Relaxed structures from a DFT study of Zr(NEtMe)4 adsorbed on bare wurtzite ZnO(10-10)

They can include metastable forms and reference structures, such as a clean host or a free molecule. Learned potentials proposed many of the starting structures, and made any amorphous part.

A slab (C12H32N4O88Zn88Zr), relaxed in r2SCAN+rVV10 with the first 88 atoms held:
225
Lattice="14.2002 0 0 -4.99 12.9838 0 0 0 33" pbc="T T F"
O 3.46 1.016 5
O 9.461 2.196 5
O 1.262 3.377 5
O 7.263 4.557 5
O -0.936 5.737 5
O 5.065 6.918 5
O 11.066 8.098 5
O 2.867 9.278 5
O 8.868 10.459 5
O 0.668 11.639 5
O 6.67 12.819 5
Zn 12.986 1.065 5.344
Zn 4.787 2.246 5.344
Zn 10.788 3.426 5.344
Zn 2.588 4.606 5.344
Zn 8.589 5.787 5.344
Zn 0.39 6.967 5.344
Zn 6.391 8.148 5.344
Zn -1.808 9.328 5.344
Zn 4.193 10.508 5.344
Zn -4.006 11.688 5.344
Zn 1.995 12.869 5.344
Zn 10.117 0.603 5.815
Zn 1.917 1.783 5.815
Zn 7.918 2.964 5.815
Zn -0.281 4.144 5.815
Zn 5.72 5.324 5.815
Zn -2.479 6.505 5.815
Zn 3.522 7.685 5.815
Zn 9.523 8.865 5.815
Zn 1.324 10.046 5.815
Zn 7.325 11.226 5.815
Zn -0.875 12.406 5.815
O 0.483 0.443 5.964
O 6.484 1.623 5.964
O 12.485 2.803 5.964
O 4.286 3.984 5.964
O 10.287 5.164 5.964
O 2.088 6.344 5.964
O 8.089 7.525 5.964
O -0.11 8.705 5.964
O 5.891 9.885 5.964
O -2.308 11.066 5.964
O 3.693 12.246 5.964
O 10.58 1.04 7.765
O 2.381 2.22 7.765
O 8.382 3.401 7.765
O 0.182 4.581 7.765
O 6.184 5.761 7.765
O -2.016 6.942 7.765
O 3.985 8.122 7.765
O 9.986 9.303 7.765
O 1.787 10.483 7.765
O 7.788 11.663 7.765
O -0.411 12.844 7.765
Zn 0.013 0.011 7.878
Zn 6.014 1.191 7.878
Zn 12.015 2.372 7.878
Zn 3.816 3.552 7.878
Zn 9.817 4.732 7.878
Zn 1.617 5.912 7.878
Zn 7.619 7.093 7.878
Zn -0.581 8.273 7.878
Zn 5.42 9.454 7.878
Zn -2.779 10.634 7.878
Zn 3.222 11.814 7.878
Zn 3.03 0.621 8.675
Zn 9.03 1.801 8.675
Zn 0.831 2.982 8.675
Zn 6.832 4.162 8.675
Zn -1.367 5.343 8.675
Zn 4.634 6.523 8.675
Zn 10.635 7.703 8.675
Zn 2.436 8.883 8.675
Zn 8.437 10.064 8.675
Zn 0.238 11.244 8.675
Zn 6.239 12.425 8.675
O 7.588 0.453 8.758
O -0.611 1.634 8.758
O 5.39 2.814 8.758
O 11.391 3.994 8.758
O 3.191 5.175 8.758
O 9.192 6.355 8.758
O 0.993 7.535 8.758
O 6.994 8.716 8.758
O -1.205 9.896 8.758
O 4.796 11.076 8.758
O -3.403 12.257 8.758
O -3.116 8.127 10.544
O 0.702 11.678 10.54
Zn 7.125 0.043 10.634
O 3.496 1.029 10.569
Zn 13.148 1.199 10.642
O 9.492 2.22 10.558
Zn 4.925 2.397 10.643
O 1.288 3.413 10.562
Zn 10.946 3.562 10.642
O 7.28 4.587 10.559
Zn 2.726 4.77 10.648
O -0.928 5.777 10.561
Zn 8.732 5.931 10.637
O 5.072 6.956 10.567
Zn 0.516 7.115 10.638
Zn 6.535 8.291 10.639
O 2.874 9.315 10.562
Zn -1.679 9.454 10.617
O 8.917 10.457 10.571
Zn 4.33 10.647 10.633
Zn -3.848 11.808 10.642
O 6.713 12.835 10.562
Zn 10.125 0.598 11.426
Zn 1.92 1.786 11.428
Zn 7.926 2.975 11.44
Zn -0.288 4.163 11.44
Zn 5.715 5.337 11.442
Zn 7.343 11.206 11.435
O 12.502 2.801 11.548
O 10.274 5.151 11.531
Zn 11.677 6.515 11.464
O 8.078 7.529 11.539
Zn 3.498 7.7 11.45
Zn 9.544 8.831 11.508
O 5.885 9.897 11.541
Zn 1.305 10.075 11.458
O 3.689 12.26 11.531
Zn -0.851 12.385 11.464
O 0.502 0.434 11.55
O 6.483 1.642 11.552
O 4.276 4.001 11.557
O 2.062 6.365 11.573
O -0.125 8.731 11.556
O -2.289 11.046 11.572
O 10.581 1.027 13.344
O -2.029 6.971 13.312
O 1.742 10.489 13.339
O 2.375 2.233 13.351
O 8.387 3.408 13.356
O 0.177 4.599 13.363
O 6.193 5.766 13.357
O 3.955 8.134 13.37
Zn -0.596 8.28 13.426
O 10.034 9.276 13.389
O 7.816 11.638 13.358
Zn 3.207 11.82 13.444
O -0.393 12.778 13.353
Zn 5.997 1.186 13.478
Zn 12.024 2.364 13.491
Zn 3.802 3.588 13.505
Zn 9.824 4.785 13.491
Zn 1.595 5.962 13.524
Zn 7.677 7.093 13.49
Zn 5.419 9.456 13.478
Zn -2.748 10.616 13.463
Zn -4.946 12.978 13.491
Zn 2.933 0.508 13.933
Zn 8.88 1.661 13.946
Zn 0.663 2.851 13.949
Zn -1.548 5.236 13.938
Zn 6.112 12.27 13.935
Zn 6.676 4.012 13.95
Zn 4.499 6.398 13.961
Zn 2.283 8.788 14.033
Zn 8.326 9.886 13.968
O 7.552 0.425 14.308
O 13.573 1.584 14.311
O 5.343 2.783 14.309
O 11.36 3.956 14.283
O 3.15 5.188 14.328
O 9.224 6.382 14.292
O 6.955 8.685 14.286
O 4.759 11.065 14.277
O -3.368 12.226 14.289
O 0.919 7.565 14.364
Zn 10.631 7.668 14.424
Zn 0.296 11.255 14.384
O -1.242 9.834 14.525
H 3.095 10.476 15.675
H -1.112 6.582 15.837
H 8.569 8.36 16.067
H 11.548 5.707 16.154
H -1.338 12.777 16.223
H 5.243 0.589 16.28
N -2.765 7.844 16.265
N 0.301 11.434 16.348
H -3.428 11.887 16.345
C -2.035 6.575 16.434
H 1.913 9.371 16.486
Zr -1.246 9.617 16.607
H 9.591 9.734 16.583
C 2.52 10.277 16.585
H 0.715 6.849 16.652
H 2.15 12.389 16.658
C -0.334 12.724 16.659
C 9.187 8.761 16.875
C 1.643 11.463 16.96
H 9.888 6.778 17.223
C 10.305 7.795 17.223
H 3.267 10.08 17.358
C -3.393 11.769 17.431
H -1.725 6.431 17.474
C 0.892 7.309 17.623
H 1.945 7.637 17.604
H 8.524 8.923 17.728
H -0.46 12.855 17.743
N 0.033 8.479 17.757
N -2.52 10.672 17.82
H -4.419 11.591 17.785
H -3.067 12.727 17.858
H 1.531 11.512 18.053
H 10.675 7.978 18.241
H 1.377 5.414 18.522
C 0.753 6.282 18.745
H -0.277 5.942 18.858
H -0.101 10.223 18.949
C 0.353 9.226 18.967
H 1.438 9.378 19.056
C -2.708 10.314 19.221
H -2.152 9.397 19.439
H -3.77 10.065 19.381
H 1.082 6.684 19.705
H 0.006 8.729 19.882
H -1.263 11.698 20.071
H -2.925 12.289 20.107
C -2.304 11.4 20.214
H -2.417 11.037 21.238

A slab (C12H32N4O88Zn88Zr), relaxed in r2SCAN+rVV10 with the first 88 atoms held:
225
Lattice="14.2002 0 0 -4.99 12.9838 0 0 0 33" pbc="T T F"
O 3.46 1.016 5
O 9.461 2.196 5
O 1.262 3.377 5
O 7.263 4.557 5
O -0.936 5.737 5
O 5.065 6.918 5
O 11.066 8.098 5
O 2.867 9.278 5
O 8.868 10.459 5
O 0.668 11.639 5
O 6.67 12.819 5
Zn 12.986 1.065 5.344
Zn 4.787 2.246 5.344
Zn 10.788 3.426 5.344
Zn 2.588 4.606 5.344
Zn 8.589 5.787 5.344
Zn 0.39 6.967 5.344
Zn 6.391 8.148 5.344
Zn -1.808 9.328 5.344
Zn 4.193 10.508 5.344
Zn -4.006 11.688 5.344
Zn 1.995 12.869 5.344
Zn 10.117 0.603 5.815
Zn 1.917 1.783 5.815
Zn 7.918 2.964 5.815
Zn -0.281 4.144 5.815
Zn 5.72 5.324 5.815
Zn -2.479 6.505 5.815
Zn 3.522 7.685 5.815
Zn 9.523 8.865 5.815
Zn 1.324 10.046 5.815
Zn 7.325 11.226 5.815
Zn -0.875 12.406 5.815
O 0.483 0.443 5.964
O 6.484 1.623 5.964
O 12.485 2.803 5.964
O 4.286 3.984 5.964
O 10.287 5.164 5.964
O 2.088 6.344 5.964
O 8.089 7.525 5.964
O -0.11 8.705 5.964
O 5.891 9.885 5.964
O -2.308 11.066 5.964
O 3.693 12.246 5.964
O 10.58 1.04 7.765
O 2.381 2.22 7.765
O 8.382 3.401 7.765
O 0.182 4.581 7.765
O 6.184 5.761 7.765
O -2.016 6.942 7.765
O 3.985 8.122 7.765
O 9.986 9.303 7.765
O 1.787 10.483 7.765
O 7.788 11.663 7.765
O -0.411 12.844 7.765
Zn 0.013 0.011 7.878
Zn 6.014 1.191 7.878
Zn 12.015 2.372 7.878
Zn 3.816 3.552 7.878
Zn 9.817 4.732 7.878
Zn 1.617 5.912 7.878
Zn 7.619 7.093 7.878
Zn -0.581 8.273 7.878
Zn 5.42 9.454 7.878
Zn -2.779 10.634 7.878
Zn 3.222 11.814 7.878
Zn 3.03 0.621 8.675
Zn 9.03 1.801 8.675
Zn 0.831 2.982 8.675
Zn 6.832 4.162 8.675
Zn -1.367 5.343 8.675
Zn 4.634 6.523 8.675
Zn 10.635 7.703 8.675
Zn 2.436 8.883 8.675
Zn 8.437 10.064 8.675
Zn 0.238 11.244 8.675
Zn 6.239 12.425 8.675
O 7.588 0.453 8.758
O -0.611 1.634 8.758
O 5.39 2.814 8.758
O 11.391 3.994 8.758
O 3.191 5.175 8.758
O 9.192 6.355 8.758
O 0.993 7.535 8.758
O 6.994 8.716 8.758
O -1.205 9.896 8.758
O 4.796 11.076 8.758
O -3.403 12.257 8.758
O 1.301 3.413 10.538
O 6.686 12.845 10.548
Zn 7.129 0.032 10.64
O 3.46 1.057 10.572
Zn 13.121 1.18 10.612
O 9.507 2.193 10.574
Zn 4.925 2.382 10.637
Zn 10.94 3.548 10.637
O 7.3 4.571 10.564
Zn 2.731 4.764 10.635
O -0.901 5.755 10.566
Zn 8.742 5.922 10.639
O 5.095 6.936 10.559
Zn 0.531 7.12 10.644
O -3.11 8.137 10.56
Zn 6.548 8.279 10.639
O 2.886 9.31 10.559
Zn -1.668 9.489 10.647
O 8.88 10.499 10.559
Zn 4.336 10.657 10.64
O 0.678 11.679 10.565
Zn -3.877 11.839 10.64
Zn 7.934 2.944 11.439
Zn 5.722 5.313 11.432
Zn -2.48 6.508 11.424
Zn 3.531 7.697 11.438
Zn 9.514 8.884 11.441
Zn 1.324 10.063 11.444
Zn -0.895 12.422 11.446
Zn 10.134 0.566 11.509
Zn 1.896 1.823 11.479
O 12.509 2.784 11.539
O 4.277 3.989 11.543
Zn -0.255 4.125 11.453
O 10.299 5.159 11.537
O 2.09 6.364 11.55
O 5.879 9.87 11.525
Zn 7.284 11.231 11.464
O 3.678 12.252 11.545
O 0.472 0.469 11.562
O 6.477 1.633 11.552
O 8.103 7.522 11.55
O -0.115 8.727 11.555
O -2.329 11.086 11.568
O 0.208 4.513 13.335
O 6.182 5.741 13.348
O -2.024 6.968 13.342
O 7.788 11.684 13.31
Zn 0.001 0.018 13.436
O 10.628 1.017 13.393
O 2.302 2.238 13.382
Zn 12.047 2.362 13.417
O 8.402 3.377 13.365
O 3.992 8.128 13.355
O 9.98 9.316 13.364
O 1.801 10.492 13.361
O -0.432 12.858 13.367
Zn 6.025 1.191 13.496
Zn 3.79 3.553 13.46
Zn 9.845 4.718 13.475
Zn 1.605 5.901 13.475
Zn 7.624 7.079 13.491
Zn -0.591 8.312 13.501
Zn 5.433 9.5 13.483
Zn -2.796 10.671 13.515
Zn 3.283 11.821 13.505
Zn 6.691 3.997 13.944
Zn -1.447 5.248 13.914
Zn 2.28 8.734 13.947
Zn 8.258 9.951 13.949
Zn 2.881 0.527 14.002
Zn 8.921 1.625 13.971
Zn 4.483 6.382 13.951
Zn 10.462 7.567 13.952
Zn 0.105 11.12 13.963
O 11.439 3.976 14.229
O 7.562 0.426 14.321
O 5.34 2.791 14.291
O 3.155 5.148 14.318
O 9.171 6.3 14.312
O 0.949 7.502 14.302
O 6.963 8.672 14.288
O -1.242 9.909 14.329
O 4.845 11.107 14.265
O -3.459 12.282 14.344
Zn 0.848 3.002 14.428
Zn 6.254 12.388 14.41
O 13.51 1.557 14.517
H 3.463 2.582 15.805
H 8.682 11.342 15.846
H 10.857 2.634 15.92
H -1.087 4.478 16.105
H 0.433 5.431 16.165
H 7.182 10.412 16.191
N 6.994 12.544 16.291
N 0.654 3.306 16.37
H 9.541 4.574 16.465
C 7.772 11.304 16.462
H -3.532 11.928 16.536
Zr 13.372 1.421 16.602
C -0.097 4.554 16.569
H 2.478 1.397 16.717
H 5.186 11.543 16.729
C 2.955 2.38 16.751
H 2.374 4.434 16.814
H 10.112 0.3 16.877
H 11.203 4.971 16.861
C 10.734 2.849 16.99
C 1.94 3.461 17.078
C 10.369 4.324 17.133
C 5.748 12.415 17.092
H 9.878 2.252 17.352
H 3.741 2.343 17.509
H 8.119 11.169 17.49
H -0.279 4.742 17.637
C -3.571 12.243 17.579
N 0.518 0.386 17.738
N 11.941 2.422 17.696
H -2.551 12.521 17.882
H 1.75 3.487 18.161
H 10.062 4.562 18.153
H -3.865 11.385 18.197
C 5.935 12.293 18.598
H 6.426 11.36 18.88
H 11.51 0.14 18.99
C 0.72 1.079 19.002
H 0.176 2.036 18.975
H 1.78 1.362 19.098
C 11.831 2.716 19.114
H 4.959 12.306 19.088
H 11.954 3.784 19.33
H 10.843 2.419 19.494
H 12.573 2.172 19.697
C 0.298 0.288 20.235
H 8.463 12.965 20.166
H -4.084 12.372 20.344
H 0.427 0.886 21.14

A slab (C12H32N4O88Zn88Zr), relaxed in r2SCAN+rVV10 with the first 88 atoms held:
225
Lattice="14.2002 0 0 -4.99 12.9838 0 0 0 33" pbc="T T F"
O 3.46 1.016 5
O 9.461 2.196 5
O 1.262 3.377 5
O 7.263 4.557 5
O -0.936 5.737 5
O 5.065 6.918 5
O 11.066 8.098 5
O 2.867 9.278 5
O 8.868 10.459 5
O 0.668 11.639 5
O 6.67 12.819 5
Zn 12.986 1.065 5.344
Zn 4.787 2.246 5.344
Zn 10.788 3.426 5.344
Zn 2.588 4.606 5.344
Zn 8.589 5.787 5.344
Zn 0.39 6.967 5.344
Zn 6.391 8.148 5.344
Zn -1.808 9.328 5.344
Zn 4.193 10.508 5.344
Zn -4.006 11.688 5.344
Zn 1.995 12.869 5.344
Zn 10.117 0.603 5.815
Zn 1.917 1.783 5.815
Zn 7.918 2.964 5.815
Zn -0.281 4.144 5.815
Zn 5.72 5.324 5.815
Zn -2.479 6.505 5.815
Zn 3.522 7.685 5.815
Zn 9.523 8.865 5.815
Zn 1.324 10.046 5.815
Zn 7.325 11.226 5.815
Zn -0.875 12.406 5.815
O 0.483 0.443 5.964
O 6.484 1.623 5.964
O 12.485 2.803 5.964
O 4.286 3.984 5.964
O 10.287 5.164 5.964
O 2.088 6.344 5.964
O 8.089 7.525 5.964
O -0.11 8.705 5.964
O 5.891 9.885 5.964
O -2.308 11.066 5.964
O 3.693 12.246 5.964
O 10.58 1.04 7.765
O 2.381 2.22 7.765
O 8.382 3.401 7.765
O 0.182 4.581 7.765
O 6.184 5.761 7.765
O -2.016 6.942 7.765
O 3.985 8.122 7.765
O 9.986 9.303 7.765
O 1.787 10.483 7.765
O 7.788 11.663 7.765
O -0.411 12.844 7.765
Zn 0.013 0.011 7.878
Zn 6.014 1.191 7.878
Zn 12.015 2.372 7.878
Zn 3.816 3.552 7.878
Zn 9.817 4.732 7.878
Zn 1.617 5.912 7.878
Zn 7.619 7.093 7.878
Zn -0.581 8.273 7.878
Zn 5.42 9.454 7.878
Zn -2.779 10.634 7.878
Zn 3.222 11.814 7.878
Zn 3.03 0.621 8.675
Zn 9.03 1.801 8.675
Zn 0.831 2.982 8.675
Zn 6.832 4.162 8.675
Zn -1.367 5.343 8.675
Zn 4.634 6.523 8.675
Zn 10.635 7.703 8.675
Zn 2.436 8.883 8.675
Zn 8.437 10.064 8.675
Zn 0.238 11.244 8.675
Zn 6.239 12.425 8.675
O 7.588 0.453 8.758
O -0.611 1.634 8.758
O 5.39 2.814 8.758
O 11.391 3.994 8.758
O 3.191 5.175 8.758
O 9.192 6.355 8.758
O 0.993 7.535 8.758
O 6.994 8.716 8.758
O -1.205 9.896 8.758
O 4.796 11.076 8.758
O -3.403 12.257 8.758
O 2.898 9.322 10.537
Zn 7.122 0.036 10.641
O 3.483 1.047 10.565
Zn 13.148 1.193 10.638
O 9.482 2.229 10.558
Zn 4.923 2.4 10.645
O 1.27 3.415 10.564
Zn 10.933 3.577 10.64
O 7.276 4.596 10.561
Zn 2.717 4.75 10.636
O -0.919 5.761 10.55
Zn 8.73 5.94 10.639
O 5.067 6.959 10.568
Zn 0.52 7.086 10.613
O -3.087 8.092 10.576
Zn 6.528 8.289 10.639
Zn -1.656 9.448 10.64
O 8.907 10.473 10.563
Zn 4.34 10.661 10.636
O 0.697 11.661 10.562
Zn -3.847 11.821 10.642
O 6.705 12.834 10.559
Zn 10.131 0.615 11.432
Zn 1.907 1.798 11.441
Zn 7.915 2.976 11.438
Zn 5.7 5.335 11.433
Zn 9.54 8.847 11.44
Zn 1.334 10.03 11.447
Zn 7.33 11.212 11.437
Zn -0.874 12.404 11.441
O 12.476 2.784 11.518
Zn -0.324 4.152 11.478
O 10.273 5.176 11.533
O 2.078 6.368 11.548
Zn -2.454 6.468 11.52
Zn 3.497 7.727 11.463
O 3.697 12.268 11.539
O 0.497 0.435 11.556
O 6.476 1.641 11.556
O 4.266 4 11.566
O 8.08 7.538 11.556
O -0.093 8.68 11.557
O 5.883 9.892 11.554
O -2.295 11.054 11.55
O 0.165 4.604 13.332
O 1.792 10.448 13.318
O 10.592 1.039 13.35
O 2.373 2.235 13.365
O 8.389 3.413 13.353
O 6.17 5.771 13.352
Zn 1.603 5.906 13.414
O -1.965 6.907 13.411
O 3.908 8.151 13.357
Zn -0.549 8.256 13.444
O 10 9.278 13.366
O 7.787 11.637 13.356
O -0.417 12.857 13.357
Zn 6.003 1.223 13.501
Zn 12.034 2.408 13.47
Zn 3.8 3.585 13.516
Zn 9.862 4.748 13.481
Zn 7.627 7.096 13.501
Zn 5.396 9.449 13.483
Zn -2.749 10.612 13.493
Zn 3.214 11.816 13.453
Zn -4.969 12.975 13.499
Zn 8.888 1.664 13.941
Zn 4.486 6.437 13.943
Zn 2.86 0.486 13.953
Zn 0.652 2.87 13.951
Zn 6.692 4.033 13.96
Zn 10.526 7.528 13.965
Zn 8.289 9.89 13.955
Zn 0.134 11.139 13.989
Zn 6.086 12.276 13.952
O 11.425 4.019 14.224
O 7.556 0.431 14.295
O 13.56 1.588 14.292
O 5.351 2.819 14.334
O 3.144 5.208 14.324
O 9.167 6.33 14.319
O 6.938 8.685 14.319
O -1.172 9.855 14.274
O 4.748 11.053 14.32
O -3.418 12.202 14.319
Zn 2.431 8.955 14.374
Zn -1.379 5.294 14.465
O 0.964 7.456 14.498
H 1.556 11.698 15.66
H 1.159 4.312 15.904
H -1.928 8.506 16.076
H -0.327 3.342 16.168
N -0.571 5.479 16.298
H 4.055 7.433 16.25
N 2.59 8.969 16.339
H 4.724 9.081 16.259
H 11.246 4.02 16.437
H 0.405 10.523 16.439
C 0.221 4.246 16.474
H 3.353 5.289 16.509
Zr 0.905 7.3 16.578
C 1.304 11.134 16.57
C 3.925 8.443 16.66
H 3.412 10.848 16.808
H -1.838 9.969 17.03
C 2.49 10.283 17.002
H -2.273 6.363 17.137
C -1.758 8.875 17.09
C -1.64 5.496 17.332
H 1.083 11.896 17.32
C 11.68 4.254 17.412
H 0.508 4.105 17.522
C 3.129 5.241 17.579
N -0.453 8.456 17.564
H 4.059 8.358 17.745
H -2.565 8.507 17.735
H 12.232 3.381 17.762
H 2.753 4.219 17.754
N 2.063 6.192 17.878
H 10.872 4.438 18.125
H 5.136 4.652 18.067
H 2.448 10.126 18.091
H -1.178 5.66 18.319
H 4.859 6.386 18.262
C 4.411 5.401 18.392
H -0.088 10.13 18.772
C -0.106 9.032 18.856
H 0.92 8.737 19.107
C 1.628 6.088 19.261
H 0.681 6.607 19.419
H 1.463 5.036 19.543
H 4.238 5.247 19.458
H -2.034 9.066 19.863
H 2.355 6.506 19.97
C -1.039 8.644 20.001
H -1.144 7.56 20.077
H -0.647 9.019 20.948

The free adsorbate (C12H32N4Zr), relaxed in r2SCAN+rVV10:
49
C12H32N4Zr
Zr 0.155 0.204 -0.3
C -1.434 1.322 3.373
C -1.723 0.658 2.028
N -1.128 1.322 0.88
C -1.618 2.667 0.674
H -0.358 1.423 3.526
H -1.882 2.314 3.436
H -1.844 0.723 4.189
H -2.816 0.576 1.896
H -1.341 -0.372 2.067
H -1.227 3.074 -0.262
H -2.718 2.692 0.615
H -1.32 3.36 1.471
C 1.088 -3.211 1.81
C 1.762 -2.299 0.786
N 1.402 -0.899 0.911
C 1.979 -0.251 2.071
H 0.002 -3.15 1.711
H 1.353 -2.936 2.831
H 1.388 -4.25 1.658
H 2.856 -2.408 0.868
H 1.487 -2.636 -0.219
H 1.627 -0.671 3.024
H 1.719 0.814 2.081
H 3.078 -0.317 2.065
C -3.436 -1.119 -1.271
C -2.126 -1.758 -0.815
N -0.935 -1.162 -1.393
C -0.73 -1.507 -2.784
H -3.443 -0.059 -1.005
H -4.292 -1.602 -0.795
H -3.566 -1.201 -2.351
H -2.064 -1.677 0.278
H -2.144 -2.838 -1.035
H 0.198 -1.061 -3.15
H -1.54 -1.159 -3.44
H -0.65 -2.596 -2.917
C 3.551 1.146 -0.977
C 2.552 1.743 -1.949
N 1.19 1.388 -1.623
C 0.23 1.996 -2.525
H 3.475 0.057 -0.957
H 3.37 1.509 0.037
H 4.569 1.417 -1.258
H 2.79 1.414 -2.974
H 2.659 2.84 -1.956
H 0.407 1.708 -3.572
H 0.244 3.095 -2.473
H -0.795 1.676 -2.283
